Task: estimate the ωB97X-D3(BJ) result for gaseous YCl3(OH2)⁻ (doublet, anion of: aquatrichloroyttrium).
Answer: zero point energy (ZPE) 0.758 eV, lowest harmonic vibrational frequency 47 cm^-1 and highest normal-mode frequency (harmonic) 3809 cm^-1

Q: What does ωB97X-D3(BJ) give for gaseous RhMeCl⁺ (triplet, cation of: chloro(methyl)rhodium)?
A: The zero point energy (ZPE) is 0.999 eV, the lowest harmonic vibrational frequency is 109 cm^-1 and the highest normal-mode frequency (harmonic) is 3228 cm^-1.

Q: What does ωB97X-D3(BJ) give for gaseous SiHI2 (name: diiodosilyl radical)?
A: The zero point energy (ZPE) is 0.271 eV.

Q: What does ωB97X-D3(BJ) give for gaseous In(allyl)3⁺ (doublet, cation of: tris(allyl)indium)?
A: The zero point energy (ZPE) is 5.713 eV.